DFT results

an O vacancy near the interface of SiO2 on Si0.75Ge0.25(001) strained to Si, 2.0 Å into the amorphous SiO2 from interface 1, total charge 0, reaction: Si-Si + NH3 → Si-NH2 + H-Si
functional: HISS
remark: one path at one site in one model; an end point may not be fully relaxed; the path dips below its end; not checked against measurements
energy of the final state relative to the neutral site alone and NH3 in the gas: -0.13 eV